Calculated properties

Within DFT-PBEsol, K2SiAsP (Ima2) is found to have a V/N of 28 Å³/atom.